Calculated properties

Rb3Dy3TeS8 (R-3m, no. 166) was studied in r²SCAN+rVV10 shifted to the HSE06 gap, where its index of refraction at 589 nm for light polarized perpendicular to the c-axis equals 2.83 and its n_c(589 nm) equals 2.41. Rb2Na2SiO4 (Pbca, no. 61) was studied in r²SCAN shifted to the HSE06 gap, where its refractive index for 589 nm light polarised parallel to the a-axis equals 1.59, its index of refraction along b at a wavelength of 589 nm equals 1.60 and its n_c(589 nm) equals 1.60.